DFT results

AcNiSn2 (Cmcm, no. 63) / DFT (r2SCAN) / imaginary part of the interband dielectric function at 3 eV 15 / imaginary part of the interband dielectric function at 5 eV 9.9
Ba2SrAg3Bi4 (P-4m2, no. 115) / r2SCAN+rVV10 / Bi 6p electron count per atom (filled states) 4.2 / barycentre of the filled part of the Bi 6p band referenced to the Fermi energy -2.23 eV
La5C2Cl9 (P-1, no. 2) / DFT (r2SCAN) / calculated minimum direct band gap 1.88 eV
Ti3Nb2Co2 (C2/m, no. 12) / DFT (r2SCAN) / Ti 3d electron count per atom (filled states) 2.9 / barycentre of the filled part of the Ti 3d band referenced to the Fermi energy -1.91 eV / Nb 4d electron count per atom (filled states) 4.4 / barycentre of the filled part of the Nb 4d band referenced to the Fermi energy -2.02 eV / Co 3d electron count per atom (filled states) 7.9 / barycentre of the filled part of the Co 3d band referenced to the Fermi energy -2.42 eV
CdBe2Se3 (Fdd2) / hybrid DFT (HSE06) / calculated band gap 3.34 eV
Y2Mo4O15 (P21/c) / r2SCAN with spin–orbit coupling / VB spin splitting 0.00 meV / linear spin-splitting coefficient for holes 0.00 eV Å / CB spin splitting 0.00 meV / conduction-band spin-splitting coefficient α 0.00 eV Å
Ba4GaSi3 (Pmm2, no. 25) / DFT (r2SCAN) / Ba 5p electron count per atom (filled states) 6.0 / barycentre of the filled part of the Ba 5p band referenced to the Fermi energy -14.00 eV / Ga 4s electron count per atom (filled states) 1.4 / barycentre of the filled part of the Ga 4s band referenced to the Fermi energy -5.84 eV / Ga 4p electron count per atom (filled states) 2.8 / barycentre of the filled part of the Ga 4p band referenced to the Fermi energy -1.82 eV
Cs2InCrF6 (Fm-3m) / r2SCAN with spin–orbit coupling / Cr orbital moment for magnetization along [1 1 −1] -0.026 Bohr magnetons / Cr orbital moment for magnetization along [1 −1 0] -0.026 Bohr magnetons
Pt2NiIn (I4/mmm, no. 139) / DFT (r2SCAN) / K0 194 GPa
La2BiSe (R-3m) / r2SCAN+rVV10 / elastic tensor component C11 107 GPa / elastic tensor component C12 32.6 GPa / elastic tensor component C13 49.9 GPa / elastic tensor component C33 87.0 GPa / elastic tensor component C44 53.5 GPa / elastic tensor component C14 22.3 GPa
ScMn6Ga2Ge4 (P-6m2) / DFT (r2SCAN) (remark: metallic, and in good metals electrons carry most of the heat) / K/G 1.18 / longitudinal wave speed cL 5.27 km/s / transverse acoustic velocity 3.33 km/s / average acoustic velocity 3.66 km/s / θD 443 K / κL,min 1.1 W/m-K
La6IrP2Se3 (C2/m, no. 12) / r2SCAN+rVV10 / formation energy from the elements -1.90 eV/atom
Na2Ni2NpTe4 (C2/m, no. 12), 237Np Mössbauer spectrum / r2SCAN+rVV10 / neptunium isomer shift referenced to NpAl2 14 mm/s
Sr2InS4 (P-1) / r2SCAN+rVV10 / calculated band gap 1.97 eV
MnCr2TiSe6 (R3, no. 146) / DFT (r2SCAN) / hole effective density of states (Nv) at 300 K 8.9e+19 per cm³ / splitting between the top valence band and the next same-spin band 0.00 eV / absolute energy difference between the majority- and minority-spin VBMs 0.28 eV
orthorhombic Sc2W3O12 / DFT (r2SCAN) / elastic tensor component C44 35.1 GPa / elastic tensor component C55 18.2 GPa / elastic tensor component C66 17.8 GPa